crystal; space group; case; theory; remark; shortest Gd–O bond length, q = +1 [Å]; displacement of Gd from the lattice site in charge state +1 [Å]; shortest Gd–O bond length, q = 0 [Å]; displacement of Gd from the lattice site in charge state 0 [Å]
rhombohedral BaTiO₃; R3m, no. 160; gadolinium incorporated on the barium sublattice (Gd(Ba)); HSE06 hybrid DFT; this charge state isn't settled; 2.34; 0.41; 2.36; 0.41